{"compound": "Mn2Pt5Zn", "space_group": "Pbam, No. 55", "method": "DFT (PBEsol)", "remark": "without LO-TO splitting", "top optical phonon [cm⁻¹]": 227}
{"compound": "Sc7Ge2Te2", "space_group": "Imm2, No. 44", "system": "neutral V_Te center (7-fold site), 33-atom supercell", "method": "DFT-LDA", "density of states within about 0.4 eV of the Fermi level [states/eV per atom]": 1.103}
{"compound": "Ti2TaRu6Al3", "space_group": "P-3m1, No. 164", "system": "(10-10) surface plane, d_slab = 7.4 Å", "method": "HSE06 hybrid DFT", "remark": "doubtful: it includes the strain energy of another functional's geometry", "surface energy [J/m²]": 3.04}
{"compound": "ordered Na2.5Li0.5As", "space_group": "C2/m, No. 12", "method": "PET-MAD-S 1.6 (machine-learned potential)", "volume [Å³ per atom]": 23.6}
{"compound": "TiPd2Sn", "system": "(110) surface slab, ~9 Å thick, outermost Pd replaced by Pt", "method": "r2SCAN meta-GGA", "density of states within about 0.2 eV of the Fermi level [states/eV per atom]": 0.680}
{"compound": "TiMo2AlC2", "space_group": "P63/mmc, No. 194", "system": "Pb_Mo center, 1 in every 16 substituted", "method": "r2SCAN+SOC", "remark": "doubtful: it includes the strain energy of another functional's geometry", "substitution energy [eV]": 5.49}
{"compound": "La2Y3LuO9", "space_group": "P3m1, No. 156", "system": "neutral V_Y center (site 2 of 3), relative to the pure elements, supercell of 45 atoms", "method": "DFT (PBEsol)", "defect formation energy [eV]": 12.93}
{"compound": "TiNb2C", "space_group": "P63/mmc, No. 194", "system": "(10-10) surface plane, d_slab = 5.3 Å", "method": "r2SCAN meta-GGA", "work function [eV]": 3.66}
{"compound": "TiPdNi4", "space_group": "F-43m, No. 216", "system": "neutral V_Ni center, 24-atom supercell", "method": "r2SCAN meta-GGA", "density of states within about 0.4 eV of the Fermi level [states/eV per atom]": 0.941, "spin polarisation near the Fermi level [%]": -34.37, "net spin moment of the cell [μB]": 4.822, "largest spin moment on one atom [μB]": 0.496}
{"compound": "BaCa2P2", "space_group": "P-3m1, No. 164", "system": "(10-11) surface plane, d_slab = 10.8 Å", "method": "HSE06 hybrid DFT", "calculated smallest direct gap [eV]": 2.315}
{"compound": "KNa2VSe4", "space_group": "I-42m, No. 121", "system": "(100) surface plane, d_slab = 3.7 Å", "method": "HSE06 hybrid DFT", "calculated band gap [eV]": 2.30}
{"compound": "MgSiSbAs", "space_group": "I212121", "method": "r2SCAN meta-GGA", "energy of formation [eV per atom]": -0.24}
{"compound": "HfNbRh6", "space_group": "P4/mmm, No. 123", "system": "neutral V_Rh center (site 2 of 2), relative to the pure elements, supercell of 32 atoms", "method": "r2SCAN meta-GGA", "defect formation energy [eV]": 2.79}
{"compound": "L12 Ni3Sn", "system": "Ta_Sn center, 1 in every 8 substituted", "method": "MS-B86bl", "density of states within about 0.4 eV of the Fermi level [states/eV per atom]": 0.631}
{"compound": "MgPd2Sb", "space_group": "Fm-3m", "system": "(110) surface, 4.6 Å film", "method": "r2SCAN meta-GGA", "density of states within about 0.2 eV of the Fermi level [states/eV per atom]": 0.428}
{"compound": "Zr3Ge3N8", "space_group": "Imm2, No. 44", "system": "neutral V_N center (next to 3 Ge and 1 Zr), relative to the pure elements, supercell of 28 atoms", "method": "HSE06 hybrid DFT", "remark": "doubtful: it includes the strain energy of another functional's geometry", "defect formation energy [eV]": 1.68}
{"compound": "ZrPdAs", "space_group": "P31m, No. 157", "system": "Hf_Zr center, 1 in every 9 substituted", "method": "rev-vdW-DF2", "density of states within about 0.4 eV of the Fermi level [states/eV per atom]": 0.591}
{"compound": "Ni2CuIn2", "space_group": "P-3m1, No. 164", "system": "(10-10) surface plane, d_slab = 14.3 Å", "method": "HSE06 hybrid DFT", "calculated band gap [eV]": 0.00}
{"compound": "Mn2Zr2CGe2", "space_group": "I4/mmm", "system": "(100) surface, 3.8 Å film", "method": "HSE06 hybrid DFT", "net moment [μB per atom]": 1.23}
{"compound": "CuZnOS", "space_group": "P3m1, No. 156", "method": "MACE-MPA-0 (machine-learned potential)", "energy of formation [eV per atom]": -0.77}
{"compound": "CaRh2Ge2", "space_group": "I4/mmm, No. 139", "system": "Na_Ca center, 1 in every 5 substituted", "method": "vdW-DF2", "substitution energy [eV]": 1.10}
{"compound": "MgPb2S2Se", "space_group": "P3m1", "system": "(11-20) surface, 10.1 Å film", "method": "HSE06 hybrid DFT", "ionization potential [eV]": 4.95}
{"compound": "CaP", "space_group": "P-62m, No. 189", "system": "Te_P center (site 1 of 2), 1 in every 18 substituted", "method": "mBEEF", "remark": "doubtful: it includes the strain energy of another functional's geometry", "substitution energy [eV]": 0.63}
{"compound": "Sr2BiNbO6", "space_group": "R3, No. 146", "system": "neutral V_O center (4-fold site), 30-atom supercell", "method": "r2SCAN meta-GGA", "median energy of the optical transitions [eV]": 6.053}